Crystal; Space group; Case; Functional; Remark; Result
an O vacancy near the interface of amorphous Al2O3 on amorphous InGaZn4O7; -; 6.4 Å into the amorphous InGaZn4O7 from interface 1, total charge +1, reaction: H in the O vacancy → the vacancy + H on a nearby anion; HSE06; "one path at one site in one model; not checked against measurements"; energy barrier from the initial state to the transition state 0.97 eV
polar Pca2₁ Hf0.5Zr0.5O2 with cation-site fractions of 12.5% Al and 12.5% Nb; -; fully relaxed, single Hf12Zr12Al4Nb4O64 SQS; r2SCAN+rVV10; -; "average clamped static dielectric constant 25.9; static dielectric constant along the long a axis at fixed strain 19.6; ε_22(0), electronic plus ionic, at fixed strain 28.3; static dielectric constant parallel to the polarization axis c at constant strain 29.7"
dissociation of adsorbed Al(CH3)F into adsorbed Al(CH3) and F on W(110); -; -; harmonic transition-state theory on RPBE//rev-vdW-DF2; -; "decadic logarithm of the forward rate coefficient in s⁻¹ at 200 °C 8.7; decadic logarithm of the forward rate coefficient in s⁻¹ at 300 °C 9.5; decadic logarithm of the forward rate coefficient in s⁻¹ at 400 °C 10.0; log10 of the reverse reaction rate per site in s⁻¹ at unit coverages and 300 °C 11.3"
hydroxylated (101) face of α-cristobalite SiO2 with 4.9 OH nm⁻² present as single silanols; -; "band of the O-H stretch of weakly hydrogen-bonded OH bonded to Si (the lower in wavenumber of 2 such; one mode per cell) at the reacting site after the step O-H* + MoOCl4 → O-MoOCl3* + HCl, cell area 1.6 nm²"; PBEsol; "not checked against measurements; the product may have lower forms; rough, from few k-points"; integrated IR absorption intensity per cell, summed over both in-plane polarisations 930 km/mol
alpha-Al2O3; R-3c; Ca substituting for Al paired with C substituting for Al, charge -2, C1 symmetry, local vibrational mode: the highest of 2, mainly a stretch of O-C; r2SCAN; its lab check passed, but had no case like this; "wave number within the harmonic approximation 1277 cm^-1; harmonic wavenumber ν̃ with the defect's carbon-12 atom replaced by carbon-13 1248 cm^-1; ω_harm (¹⁶O→¹⁸O, one O at 1.31 Å from defect C) 1252 cm^-1"
OH-terminated amorphous HfO2 (6.7 OH nm⁻²); -; reaction O-H* + Ru(C6H6)(chd) → O-Ru(chd)(C6H6·H)* (Ru(C6H6)(chd) = (benzene)(1,3-cyclohexadiene)ruthenium), 1.19 nm² supercell; rev-vdW-DF2//r2SCAN+rVV10; "not checked against measurements; one patch of a glass that a learned potential made"; adsorbed-product state energy with respect to the isolated reactants (with annealing of the surface) -0.08 eV
gas-phase dissociation BMe2(iPr) → BMe2 + iPr; -; -; B2GP-PLYP-D3(BJ)//ωB97X-D3(BJ); not checked against measurements; bond dissociation energy (BDE) at 0 K 3.99 eV
low-density a-InGaZnO4 model with ρ = 4.75 g·cm⁻³; -; "In atom (bonded to 5 O; 2.66 Å from the defect) at interstitial H (charge +1; as a hydroxyl; nearest metals In at 2.5 Å, In at 2.5 Å, Zn at 2.6 Å, In at 2.7 Å and In at 2.7 Å)"; r2SCAN; "such values missed their lab check, which had only other elements; a learned potential made the glass"; "C_Q(¹¹⁵In) 344 MHz; electric-field-gradient (EFG) asymmetry η 0.51"
cation-deficient wurtzite Al0.75Sc0.25N with 2.08% of cation sites vacant to compensate Zr on 6.25% of cation sites; -; (0001) film, biaxial strain ε = 0%, one quasi-random cation arrangement in an Al32Sc12Zr3N48 cell; r2SCAN; not checked against measurements; "lattice constant a 3.279 Å; lattice constant c 4.949 Å"
otherwise H-covered Si(110); -; gain peak (mostly the Si-H stretch of SiH bonded to three Si) in the infrared difference spectrum (after less before, reacting groups only, field normal to the surface, 20 cm-1 line width) of the step Si2H6(g) → SiH3* + SiH3* (at two bonded surface atoms (bare Ge and bare Ge)), 1.3 nm² cell; r2SCAN+rVV10; the product may have lower forms; wave number (harmonic) 2162 cm^-1
amorphous In-Ga-Zn-O (In:Ga:Zn = 1:3:6); -; "Ga atom (bonded to 4 O; 3.18 Å from the defect) at interstitial H (charge -1; as H on metal; nearest metals Zn at 1.7 Å, In at 1.9 Å, Zn at 2.8 Å, Zn at 2.9 Å and Zn at 3.2 Å)"; r2SCAN; "such values missed their lab check; a learned potential made the glass; usually not the lowest form at this charge"; "⁷¹Ga NMR quadrupolar coupling parameter C_Q -9.0 MHz; electric-field-gradient (EFG) asymmetry η 0.83"
the gas-phase dissociative electron attachment e⁻ + SnH3(SiH3) → SnH2(SiH3) + H⁻; -; -; PBE0-D3(BJ)//ωB97X-D3(BJ); not checked against measurements; thermochemical onset at 0 K 2.44 eV
reaction 3 Ir(C2H4)2Cp(g) + 5 SiH4(g) → Ir3Si5(s) + 3 CpH(g) + 6 C2H4(g) + 17/2 H2(g); -; -; CCSD(T) with measured sublimation enthalpies and rev-vdW-DF2's formation energy of the solid; -; reaction enthalpy ΔH at T = 298 K -5.44 eV
Si(001) with an overlayer of SiO2 (model 3); -; "O atom (bonded to 2 Si at 1.60 Å with an angle of 156°; 2.9 Å from the defect's centre; 4.6 Å into the amorphous SiO2 from the interface) at an O dangling bond (backed by one Si) with F in place of the O (charge 0; 5.4 Å into the amorphous SiO2 from the interface) in a stack"; HSE06 ΔSCF; "atoms' shifts narrowly missed their lab check; one small model of the interface"; E_B − ⟨E_B⟩ for O 1s (average taken inside the amorphous SiO2 without the defect) -0.12 eV
bare Mo(110); -; (ethylcyclopentadienyl)(pyrrolyl)ruthenium adsorbed, 1.12 nm² cell, gas at 10 Pa; transition-state theory on rev-vdW-DF2//r2SCAN+rVV10; "this method missed its lab check on desorption; the adsorbed molecule has a nearly broken bond"; log10(equilibrium coverage) of the molecularly adsorbed species at 250 °C, as a fraction of sites and with reactions neglected 0.0
Si–N hydrolysis (cluster: Si(CH3)2(NH2)-NHSiH3, model for: SiCN, reagent and solvent: water); -; +3 explicit H2O, pure H2O, direct, no adduct; ωB97M-V/C-PCM//B3LYP-D4; this method missed its lab check; "ΔG(separated reactants → reactant complex) at 25 °C 23.7 kJ/mol; relative free energy of the TS (Si-O formation, Si-N cleavage and H transfer, separated reactants = 0, 25 °C) 131.8 kJ/mol; product-complex free energy at 25 °C, referenced to the free reactants -11.2 kJ/mol"
Ge dangling bond back-bonded to three Ge atoms near the HfO2/Ge(001) interface; -; 0.7 Å into the Ge from interface 2, the lower (001) face of Ge against HfO2, total charge +1, reaction: Ge-H + H on an anion → bare Ge + H2; HSE06; "one path at one site in one model; the H2 is bound to the site; not checked against measurements"; initial-state energy E_IS referenced to an isolated neutral DB, H2(g) and a hole at the germanium valence band edge -2.19 eV
titanium silicide (TiSi2); Cmcm; Cl substituting for Si, Si (4c), 1NN: Si, 2.38 Å; RPBE; not checked against measurements; "ΔE_f relative to the most stable Cl site (Ti-rich limit set by E_f = 0 for a native defect) 0.00 eV; ΔE_f relative to the most stable Cl site (Si-rich limit set by E_f = 0 for a native defect) 0.00 eV; formation energy relative to the most stable Cl site, at the midpoint of the chemical potential range 0.00 eV"
B-doped wurtzite AlN with B on 8.33% of cation sites; -; biaxially strained (+2%) (0001) film, single Al44B4N48 SQS, coherent polarization reversal through the layered hexagonal phase; r2SCAN+rVV10; "this method missed its lab check; real films switch at far lower fields"; "intrinsic coercive field for forward switching, from the steepest slope of the energy path 28.9 MV/cm; intrinsic coercive field for backward switching, from the steepest slope of the energy path 29.0 MV/cm"
the reaction HCOOH* → HCO* + OH* on Ru(0001) precovered with 1.9 (Cp) per nm²; -; 1.59 nm² cell; harmonic transition-state theory on optB88-vdW//rev-vdW-DF2; "the same calculation in rev-vdW-DF2 missed its lab check on clean surfaces' barriers; any barrier to entering the layer is left out; may be too fast, as any rise to the separated fragments isn't counted; a reactant or product has no intact minimum"; log10 of the unblocked reaction probability per gas-surface encounter at 300 °C (no blocking by the layer) 0.0
rhodium adatom on Rh(111) with preadsorbed iodine at an areal density of 4.0 I atoms/nm²; -; surface cell area 1.01 nm²; rev-vdW-DF2; -; "Bader net charge Q_ads -0.03 e; adsorption-induced work function change -0.04 eV; ω_max of the adsorbate (harmonic) 164 cm^-1"
polar Pca2₁ phase of HfO2 with 6.25 cat.% Ce; -; uniform switching with polar-spacer interchange, (111) film, ε_biax = +3%, one quasirandom Hf30Ce2O64 cell; r2SCAN+rVV10; -; "mean anion shift relative to the cation sublattice 0.484 Å; effective anion charge averaged over the switching path -1.91 e"
bare Cu(111) slab; -; "reaction C4H9S* + H2O → BuSH + OH* at a full inhibitor layer of butanethiol (bound by BuSH → C4H9S* + ½ H2; 6.1 per nm²), 1.48 nm² supercell"; r2SCAN+rVV10; -; "q_Bader of the reacting S atom at the transition state -0.30 e; q_Bader of the reacting O atom at the transition state -1.18 e; q_Bader of the reacting H atom at the transition state 0.33 e"
an O vacancy near the interface of HfO2/SiO2 on Si(110); -; 2.2 Å into the amorphous SiO2 from interface 2, the first interface of SiO2 with HfO2, at a site bonded to 1 Hf + 1 Si, Fermi level at the VBM of Si, against O2 molecules; r2SCAN; "one site in one model; not checked against measurements"; "formation energy, charge state +2 8.27 eV; formation energy, charge state +1 7.02 eV; formation energy, charge state 0 6.20 eV"